Calculated properties

Compound & Symmetry & System & Method & Remark & Ionization potential [eV] & experiment \\
\hline
PtSn2S3Se3 & Cm, monoclinic & freestanding sheet, 1 monolayer & r2SCAN & doubtful & 6.0 & - \\
TiPdSi2 & Pmc21 & (010) surface, 4.8 Å film & r2SCAN & - & 4.7 & - \\
ordered Sn0.2Ge0.8Se0.2Te0.8 & R3m, rhombohedral & (11-20)-oriented surface, 4.2 Å thick film & LDA & - & 5.0 & - \\
MgSnN2 & P3m1 & (11-20) surface, 6.8 Å film & rev-vdW-DF2 & - & 5.4 & - \\
β-V2O5 & - & freestanding sheet, 2-layer-thick film & r²SCAN+rVV10 & - & 9.2 & - \\
CsCl-type CsI & Pm-3m & (110) surface, 9.9 Å film & HSE06@PBE & - & 5.6 & CsI (Pm-3m): ionisation energy 6.45 eV (photoelectric threshold) \\
ZnF2 & - & film, in (001) orientation,, about 8 Å thick, with magnesium in place of the outermost zinc & LDA & - & 7.5 & - \\
Sr2SbPSe6 & - & freestanding sheet & PBE+D3 & doubtful & 6.4 & - \\
LiBC & P6_3/mmc, hexagonal & (11-20)-oriented surface, 5.5 Å thick film & r2SCAN & - & 4.3 & - \\
SiGe2N4 & P21/m & (010) surface, 7.6 Å film & PBE+D3 & - & 5.9 & - \\
ordered In0.5Ga0.5P & P3m1, trigonal & (11-20)-oriented surface, 4.0 Å thick film & LDA & - & 5.7 & - \\
Zn3Cd2MgO6 & - & film, in (10-10) orientation,, ~10 Å slab cut parallel to the {11-20} planes of the hexagonal parent structure & PBE & - & 5.8 & - \\
InSb-I & - & (110)-oriented surface, 9.4 Å thick film & PBE & - & 4.6 & ionisation energy 4.77 eV (single crystal, (110) face, photoelectric threshold) \\
RbO3Cl & R3m, rhombohedral & (11-20)-oriented surface, 9.1 Å thick film & PBEsol & - & 6.5 & - \\
Al6C3SeS2 & - & film, in (10-10) orientation,, ~10 Å thick ({11-20} of the parent hexagonal lattice), outermost Al replaced by Sc & PBEsol & - & 3.4 & - \\
RbKCl2 & P4/mmm & (110) surface, 12.5 Å film & LDA & - & 6.3 & - \\
GaSc2N3 & P-3m1, trigonal & (10-10)-oriented surface, 5.4 Å thick film & PBEsol & - & 5.2 & - \\
ordered In0.5Al0.5BSb2 & Cm, monoclinic & (010)-oriented surface, 6.1 Å thick film & PBEsol & - & 4.0 & - \\
orthorhombic NaBF4 & - & (001)-oriented surface, 3.4 Å thick film & PBE & - & 9.1 & - \\
Pb5S4Te & I4/m & (110) surface, 20.1 Å film & PBEsol & - & 4.3 & - \\
4H-SnS2 & P6_3mc, hexagonal & freestanding sheet, 4-layer-thick film & HSE06@PBE & doubtful & 7.2 & SnS2 (P-3m1): ionisation energy 6.44 eV (single crystal, 300 K, slight surface contamination, possible band bending, XPS) \\
GeBiAsSe4 & - & freestanding sheet & HSE06 & doubtful & 5.1 & - \\
1T-HfS2 & - & freestanding sheet, 2-layer-thick film & rev-vdW-DF2 & - & 6.5 & - \\
AlAs & - & film, in (110) orientation,, ≈12-Å-thick layer & HSE06@PBE & - & 5.7 & - \\